Formula & Space group & Method & Remark & Result \\
\hline
La3Ir4Ga2 & C2/m & r²SCAN & - & resistivity times mean free path along worst axis 36.4 ×10⁻¹⁶ Ω m² \\
CsScGe2Br8 & P-3 & r2SCAN+SOC & - & r2SCAN gap with the coupling 2.73 eV \\
CaSn2Se4 & Cmcm & r2SCAN+rVV10 & - & width of hyperbolic range 0.16 eV; mean interband ε2 from 800 to 2500 nm 8.8 \\
LaScGe2 & Pnma & r²SCAN & - & interband ε2 (3 eV) 17; interband ε2 (5 eV) 10 \\
HgFeCl2 & C2/m & r2SCAN+U+rVV10 & - & electron mass within layers 1.4 m_e; electron density of states mass 3.0 m_e; effective density of conduction states at 300 K 1.3e+20 per cm³; distance to the next conduction band of its spin 0.99 eV; hole mass 0.75 m_e; hole mass within layers 0.50 m_e \\
Zr6PtZn5 & Immm & r²SCAN & - & magnetisation 0.034 T; spin polarisation at Fermi level 2 % \\
double perovskite Sr2YOsO6 & - & r²SCAN & - & formation energy -2.8 eV/atom \\
CdGe2O5 & P-1 & r²SCAN & - & mean electron effective mass 0.27 m_e \\
Y3CoGa3Sn2 & P-62m & r²SCAN & - & interband ε2 (3 eV) 21; interband ε2 (5 eV) 7.5 \\
Ba3RhC4 & C2/m & r²SCAN & - & width of hyperbolic range 0.02 eV; mean interband ε2 from 800 to 2500 nm 3.3 \\
HfZrAs & P-62m & r²SCAN & - & formation energy -0.9 eV/atom \\
Ba2Ca3Pd4 & P21/c & r²SCAN & - & mean Bader charge (Ba) 1.12 e; mean Bader charge (Ca) 1.31 e; mean Bader charge (Pd) -1.54 e \\
Ag3WCl8 & C222 & r2SCAN+U+rVV10 & - & volume 25 Å³/atom \\
CaNi2GeSi & I4mm & r²SCAN & - & volume 16 Å³/atom \\
Pd3Pt2Ag & P4/mmm & r²SCAN & metallic, and in good metals electrons carry most of the heat & bulk over shear modulus 3.34; longitudinal sound speed 4.24 km/s; transverse sound speed 1.96 km/s; mean sound speed 2.21 km/s; Debye temperature 265 K; minimum lattice thermal conductivity 0.73 W/(m K) \\
HfTi2Zn9 & R-3m & r²SCAN & - & formation energy -0.2 eV/atom \\
ordered Mg1.5Zn0.5Au & Cmmm & r²SCAN & - & bulk modulus 79 GPa \\
C14H12Cl2Cu2N6 & C2/c & r2SCAN+SOC & - & valence spin splitting 0.00 meV; valence spin splitting coefficient α 0.00 eV Å; conduction spin splitting 0.00 meV; conduction spin splitting coefficient α 0.00 eV Å \\
NbNi4Zn5 & P4/mmm & r²SCAN & - & bulk modulus 167 GPa \\
HoErO2(CN2) & P3m1 & r²SCAN & 4f levels left out & calculated least direct gap 4.39 eV \\
NdGeBO5 & P21/c & r²SCAN & - & field gradient Vzz (Ge) -6.96 ×10²¹ V/m²; field gradient's asymmetry (Ge) 0.53; quadrupole coupling size (Ge) 33.0 MHz; highest NQR line (Ge) 5.37 MHz; field gradient Vzz (B) -1.17 ×10²¹ V/m²; field gradient's asymmetry (B) 0.67 \\
Ni4RhPt4 & I4/mmm & r²SCAN & - & reflectance (450 nm) 66 %; reflectance (550 nm) 73 %; reflectance (633 nm) 71 %; reflectance (650 nm) 71 % \\
La4MgAg & P4/mmm & r²SCAN & - & nearest neighbours (La–Ag) 3.30 Å; nearest neighbours (La–Mg) 3.43 Å \\
MnPd3O6 & Cmmm & HSE06 & - & calculated band gap 0.9 eV \\